- Hg5Se2Te3 (I-4m2): r2SCAN (remark: without LO-TO splitting) highest zone-center phonon frequency 152 cm⁻¹
- 4H-Ge: PBEsol (remark: without LO-TO splitting) highest zone-center phonon frequency 280 cm⁻¹ [measured: Ge (diamond, Fd-3m): highest zone-centre phonon = 300.7 cm⁻¹ (single crystal, 298 K, Raman scattering)]
- ZrMoO5 (#107): SevenNet-l3i5 (machine-learned potential) (remark: without LO-TO splitting) highest zone-center phonon frequency 939 cm⁻¹
- IrSi2 (#225), -1.2% axial strain in the [001] direction: PET-OMAD-S (machine-learned potential) (remark: without LO-TO splitting) highest zone-center phonon frequency 314 cm⁻¹